DFT results

With r²SCAN, we obtain for Cu₂Ir (P-3m1) a colour CIELAB (L*) of 85, a colour CIELAB (a*) of 1, a colour CIELAB (b*) of 4 and a colour CIELAB (C*) of 5.